First-principles data

AlGa3Mg4Sr2 (P-4m2) was studied in r²SCAN, where its ħω_p equals 4.78 eV, its rms Fermi velocity ⟨v_F²⟩^(1/2) equals 6.75 ×10⁵ m/s, its λ × ρ_0 equals 15.0 ×10⁻¹⁶ Ω m², its minimum unscreened plasma frequency equals 3.49 eV, its plasma frequency along the direction where it is highest equals 5.32 eV and its ρ × λ (best axis) equals 12.2 ×10⁻¹⁶ Ω m². Within r²SCAN, AuPd4Sb (C2/m) is found to have a ħω_p of 4.95 eV, an rms Fermi velocity ⟨v_F²⟩^(1/2) of 5.86 ×10⁵ m/s, a λ × ρ_0 of 12.8 ×10⁻¹⁶ Ω m², a minimum unscreened plasma frequency of 4.46 eV, a plasma frequency along the direction where it is highest of 5.28 eV and a ρ × λ (best axis) of 11.1 ×10⁻¹⁶ Ω m². PtMnMgO6 (P-31c) was studied in r²SCAN, where its ħω_p equals 1.95 eV, its rms Fermi velocity ⟨v_F²⟩^(1/2) equals 1.87 ×10⁵ m/s, its λ × ρ_0 equals 26.0 ×10⁻¹⁶ Ω m², its minimum unscreened plasma frequency equals 1.45 eV, its plasma frequency along the direction where it is highest equals 2.69 eV and its ρ × λ (best axis) equals 14.6 ×10⁻¹⁶ Ω m². In2SrGeSi (P3m1) was studied in r²SCAN, where its ħω_p equals 1.50 eV, its rms Fermi velocity ⟨v_F²⟩^(1/2) equals 5.09 ×10⁵ m/s, its λ × ρ_0 equals 126 ×10⁻¹⁶ Ω m², its minimum unscreened plasma frequency equals 1.17 eV, its plasma frequency along the direction where it is highest equals 1.63 eV and its ρ × λ (best axis) equals 113 ×10⁻¹⁶ Ω m². Within r²SCAN, Pd3MnSr2Sb4 (P-4m2) is found to have a ħω_p of 2.95 eV, an rms Fermi velocity ⟨v_F²⟩^(1/2) of 4.84 ×10⁵ m/s, a λ × ρ_0 of 30.3 ×10⁻¹⁶ Ω m², a minimum unscreened plasma frequency of 0.87 eV, a plasma frequency along the direction where it is highest of 3.56 eV and a ρ × λ (best axis) of 20.9 ×10⁻¹⁶ Ω m². Ir9Ru2Ni (P4/mmm) was studied in r²SCAN, where its ħω_p equals 6.28 eV, its rms Fermi velocity ⟨v_F²⟩^(1/2) equals 4.85 ×10⁵ m/s, its λ × ρ_0 equals 6.73 ×10⁻¹⁶ Ω m², its minimum unscreened plasma frequency equals 4.36 eV, its plasma frequency along the direction where it is highest equals 7.04 eV and its ρ × λ (best axis) equals 5.48 ×10⁻¹⁶ Ω m². Within r²SCAN, MoSc2C2 (C2/c) is found to have a ħω_p of 2.98 eV, an rms Fermi velocity ⟨v_F²⟩^(1/2) of 3.18 ×10⁵ m/s, a λ × ρ_0 of 18.6 ×10⁻¹⁶ Ω m², a minimum unscreened plasma frequency of 2.69 eV, a plasma frequency along the direction where it is highest of 3.28 eV and a ρ × λ (best axis) of 15.6 ×10⁻¹⁶ Ω m². Within r²SCAN, Pt2Zr2Sr (I4/mmm) is found to have a ħω_p of 3.48 eV, an rms Fermi velocity ⟨v_F²⟩^(1/2) of 4.52 ×10⁵ m/s, a λ × ρ_0 of 19.7 ×10⁻¹⁶ Ω m², a minimum unscreened plasma frequency of 3.33 eV, a plasma frequency along the direction where it is highest of 3.55 eV and a ρ × λ (best axis) of 19.3 ×10⁻¹⁶ Ω m². Within r²SCAN, ZrVSn (I4/mmm) is found to have a ħω_p of 3.05 eV, an rms Fermi velocity ⟨v_F²⟩^(1/2) of 4.50 ×10⁵ m/s, a λ × ρ_0 of 24.7 ×10⁻¹⁶ Ω m², a minimum unscreened plasma frequency of 1.41 eV, a plasma frequency along the direction where it is highest of 3.60 eV and a ρ × λ (best axis) of 18.1 ×10⁻¹⁶ Ω m². Np2Ba3N6 (I4/mmm) was studied in r²SCAN, where its ħω_p equals 1.50 eV, its rms Fermi velocity ⟨v_F²⟩^(1/2) equals 1.96 ×10⁵ m/s, its λ × ρ_0 equals 45.8 ×10⁻¹⁶ Ω m², its minimum unscreened plasma frequency equals 0.36 eV, its plasma frequency along the direction where it is highest equals 1.82 eV and its ρ × λ (best axis) equals 31.3 ×10⁻¹⁶ Ω m². Within r²SCAN, MoVB (Pnma) is found to have a ħω_p of 3.49 eV, an rms Fermi velocity ⟨v_F²⟩^(1/2) of 3.98 ×10⁵ m/s, a λ × ρ_0 of 17.0 ×10⁻¹⁶ Ω m², a minimum unscreened plasma frequency of 2.99 eV, a plasma frequency along the direction where it is highest of 3.99 eV and a ρ × λ (best axis) of 13.7 ×10⁻¹⁶ Ω m². Within r²SCAN, Ga10PdLa3 (Pmmm) is found to have a ħω_p of 3.28 eV, an rms Fermi velocity ⟨v_F²⟩^(1/2) of 5.25 ×10⁵ m/s, a λ × ρ_0 of 25.4 ×10⁻¹⁶ Ω m², a minimum unscreened plasma frequency of 1.96 eV, a plasma frequency along the direction where it is highest of 3.81 eV and a ρ × λ (best axis) of 18.4 ×10⁻¹⁶ Ω m². Within r²SCAN, Ru2WV3 (Cmmm) is found to have a ħω_p of 3.84 eV, an rms Fermi velocity ⟨v_F²⟩^(1/2) of 2.97 ×10⁵ m/s, a λ × ρ_0 of 11.3 ×10⁻¹⁶ Ω m², a minimum unscreened plasma frequency of 3.78 eV, a plasma frequency along the direction where it is highest of 3.89 eV and a ρ × λ (best axis) of 11.2 ×10⁻¹⁶ Ω m². Within r²SCAN, AlFe3Sc2 (R-3m) is found to have a ħω_p of 2.35 eV, an rms Fermi velocity ⟨v_F²⟩^(1/2) of 2.26 ×10⁵ m/s, a λ × ρ_0 of 21.0 ×10⁻¹⁶ Ω m², a minimum unscreened plasma frequency of 2.20 eV, a plasma frequency along the direction where it is highest of 2.63 eV and a ρ × λ (best axis) of 17.6 ×10⁻¹⁶ Ω m². Within r2SCAN+rVV10, SnY4AsTe2 (P2/m) is found to have a ħω_p of 3.47 eV, an rms Fermi velocity ⟨v_F²⟩^(1/2) of 7.10 ×10⁵ m/s, a λ × ρ_0 of 29.1 ×10⁻¹⁶ Ω m², a minimum unscreened plasma frequency of 3.29 eV, a plasma frequency along the direction where it is highest of 3.59 eV and a ρ × λ (best axis) of 27.3 ×10⁻¹⁶ Ω m². Within r2SCAN+rVV10, PuAuBi2 (P4/nmm) is found to have a ħω_p of 3.14 eV, an rms Fermi velocity ⟨v_F²⟩^(1/2) of 4.12 ×10⁵ m/s, a λ × ρ_0 of 24.0 ×10⁻¹⁶ Ω m², a minimum unscreened plasma frequency of 1.53 eV, a plasma frequency along the direction where it is highest of 3.68 eV and a ρ × λ (best axis) of 18.2 ×10⁻¹⁶ Ω m². Al2CoTi (P4/mmm) was studied in r²SCAN, where its ħω_p equals 3.34 eV, its rms Fermi velocity ⟨v_F²⟩^(1/2) equals 3.80 ×10⁵ m/s, its λ × ρ_0 equals 17.9 ×10⁻¹⁶ Ω m², its minimum unscreened plasma frequency equals 3.21 eV, its plasma frequency along the direction where it is highest equals 3.40 eV and its ρ × λ (best axis) equals 16.8 ×10⁻¹⁶ Ω m². Within r²SCAN, CrFeB (Ima2) is found to have a ħω_p of 2.16 eV, an rms Fermi velocity ⟨v_F²⟩^(1/2) of 2.13 ×10⁵ m/s, a λ × ρ_0 of 23.8 ×10⁻¹⁶ Ω m², a minimum unscreened plasma frequency of 1.85 eV, a plasma frequency along the direction where it is highest of 2.64 eV and a ρ × λ (best axis) of 16.4 ×10⁻¹⁶ Ω m². Within r²SCAN, AuGeS (Amm2) is found to have a ħω_p of 4.97 eV, an rms Fermi velocity ⟨v_F²⟩^(1/2) of 7.50 ×10⁵ m/s, a λ × ρ_0 of 16.3 ×10⁻¹⁶ Ω m², a minimum unscreened plasma frequency of 3.33 eV, a plasma frequency along the direction where it is highest of 6.01 eV and a ρ × λ (best axis) of 11.8 ×10⁻¹⁶ Ω m². Within r2SCAN+rVV10, BaSb3 (C2/m) is found to have a ħω_p of 1.63 eV, an rms Fermi velocity ⟨v_F²⟩^(1/2) of 5.49 ×10⁵ m/s, a λ × ρ_0 of 107 ×10⁻¹⁶ Ω m², a minimum unscreened plasma frequency of 0.91 eV, a plasma frequency along the direction where it is highest of 2.22 eV and a ρ × λ (best axis) of 61.6 ×10⁻¹⁶ Ω m². Within r²SCAN, MoW2Ta (Immm) is found to have a ħω_p of 6.73 eV, an rms Fermi velocity ⟨v_F²⟩^(1/2) of 8.68 ×10⁵ m/s, a λ × ρ_0 of 9.96 ×10⁻¹⁶ Ω m², a minimum unscreened plasma frequency of 6.55 eV, a plasma frequency along the direction where it is highest of 6.85 eV and a ρ × λ (best axis) of 9.72 ×10⁻¹⁶ Ω m². Within r²SCAN, YNi2Zn2 (I4/mmm) is found to have a ħω_p of 4.36 eV, an rms Fermi velocity ⟨v_F²⟩^(1/2) of 4.77 ×10⁵ m/s, a λ × ρ_0 of 12.9 ×10⁻¹⁶ Ω m², a minimum unscreened plasma frequency of 2.82 eV, a plasma frequency along the direction where it is highest of 4.96 eV and a ρ × λ (best axis) of 9.95 ×10⁻¹⁶ Ω m². Within r²SCAN, GaPt2Ge (Pmmn) is found to have a ħω_p of 7.17 eV, an rms Fermi velocity ⟨v_F²⟩^(1/2) of 10.0 ×10⁵ m/s, a λ × ρ_0 of 9.91 ×10⁻¹⁶ Ω m², a minimum unscreened plasma frequency of 5.76 eV, a plasma frequency along the direction where it is highest of 7.95 eV and a ρ × λ (best axis) of 7.86 ×10⁻¹⁶ Ω m². Within r²SCAN, Ni9V2Sc (P4/mmm) is found to have a ħω_p of 1.84 eV, an rms Fermi velocity ⟨v_F²⟩^(1/2) of 1.30 ×10⁵ m/s, a λ × ρ_0 of 21.6 ×10⁻¹⁶ Ω m², a minimum unscreened plasma frequency of 1.17 eV, a plasma frequency along the direction where it is highest of 2.09 eV and a ρ × λ (best axis) of 16.9 ×10⁻¹⁶ Ω m². Within r²SCAN, Al3ZnHf2 (P6_3/mmc) is found to have a ħω_p of 2.90 eV, an rms Fermi velocity ⟨v_F²⟩^(1/2) of 3.40 ×10⁵ m/s, a λ × ρ_0 of 21.9 ×10⁻¹⁶ Ω m², a minimum unscreened plasma frequency of 2.63 eV, a plasma frequency along the direction where it is highest of 3.37 eV and a ρ × λ (best axis) of 18.6 ×10⁻¹⁶ Ω m². PdIrMg4Ge2 (P-6m2) was studied in r²SCAN, where its ħω_p equals 4.64 eV, its rms Fermi velocity ⟨v_F²⟩^(1/2) equals 9.35 ×10⁵ m/s, its λ × ρ_0 equals 21.7 ×10⁻¹⁶ Ω m², its minimum unscreened plasma frequency equals 0.69 eV, its plasma frequency along the direction where it is highest equals 5.66 eV and its ρ × λ (best axis) equals 14.6 ×10⁻¹⁶ Ω m². GaMg2Ba (Cmcm) was studied in r²SCAN, where its ħω_p equals 3.16 eV, its rms Fermi velocity ⟨v_F²⟩^(1/2) equals 4.45 ×10⁵ m/s, its λ × ρ_0 equals 23.3 ×10⁻¹⁶ Ω m², its minimum unscreened plasma frequency equals 2.83 eV, its plasma frequency along the direction where it is highest equals 3.64 eV and its ρ × λ (best axis) equals 18.8 ×10⁻¹⁶ Ω m². Within r²SCAN, Au4Pd3Zr (Immm) is found to have a ħω_p of 4.46 eV, an rms Fermi velocity ⟨v_F²⟩^(1/2) of 6.73 ×10⁵ m/s, a λ × ρ_0 of 17.6 ×10⁻¹⁶ Ω m², a minimum unscreened plasma frequency of 3.31 eV, a plasma frequency along the direction where it is highest of 4.98 eV and a ρ × λ (best axis) of 13.9 ×10⁻¹⁶ Ω m². rocksalt LuSe was studied in r²SCAN, where its ħω_p equals 6.89 eV, its rms Fermi velocity ⟨v_F²⟩^(1/2) equals 9.24 ×10⁵ m/s and its λ × ρ_0 equals 10.1 ×10⁻¹⁶ Ω m². SrGa2Al (Pnma) was studied in r²SCAN, where its ħω_p equals 3.10 eV, its rms Fermi velocity ⟨v_F²⟩^(1/2) equals 5.45 ×10⁵ m/s, its λ × ρ_0 equals 30.4 ×10⁻¹⁶ Ω m², its minimum unscreened plasma frequency equals 1.69 eV, its plasma frequency along the direction where it is highest equals 4.77 eV and its ρ × λ (best axis) equals 14.0 ×10⁻¹⁶ Ω m². Within r²SCAN, Chevrel-phase Mo6YSe8 is found to have a ħω_p of 1.24 eV, an rms Fermi velocity ⟨v_F²⟩^(1/2) of 1.52 ×10⁵ m/s, a λ × ρ_0 of 51.9 ×10⁻¹⁶ Ω m², a minimum unscreened plasma frequency of 0.85 eV, a plasma frequency along the direction where it is highest of 1.78 eV and a ρ × λ (best axis) of 25.6 ×10⁻¹⁶ Ω m². Within r²SCAN, Zn2Hf2C (R-3m) is found to have a ħω_p of 3.51 eV, an rms Fermi velocity ⟨v_F²⟩^(1/2) of 5.23 ×10⁵ m/s, a λ × ρ_0 of 22.1 ×10⁻¹⁶ Ω m², a minimum unscreened plasma frequency of 2.35 eV, a plasma frequency along the direction where it is highest of 3.96 eV and a ρ × λ (best axis) of 17.9 ×10⁻¹⁶ Ω m².